Calculated properties

## 6H-ZnS [P63mc]
PBE0@PBE results
theoretical widest gap near the Fermi level: 3.945 eV
theoretical gap between filled and empty levels: 3.945 eV
measured: band gap 3.84 eV (6H)

## ordered Hg₀.₁₂₅Zn₀.₈₇₅Te [Pm]
MS2 results
theoretical widest gap near the Fermi level: 1.136 eV
theoretical gap between filled and empty levels: 1.136 eV

## PbSi₂C₃ [P6₃mc]
TPSS results
theoretical widest gap near the Fermi level: 0.412 eV
theoretical gap between filled and empty levels: 0.412 eV

## ordered In₀.₇₅Al₀.₂₅P₀.₅As₀.₅ [Pmm2], Si on the P site (next to 4 In), 1 in every 8 substituted
PBEsol results
theoretical widest gap near the Fermi level: 0.450 eV
theoretical gap between filled and empty levels: 0.000 eV